{"compound": "Co2Si3", "space_group": "P-3m1", "method": "r²SCAN, from the optical spectrum", "intraband plasma energy ħω_p [eV]": 3.24}
{"compound": "D022 Ni3Nb", "method": "r²SCAN, from the optical spectrum", "intraband plasma energy ħω_p [eV]": 4.23}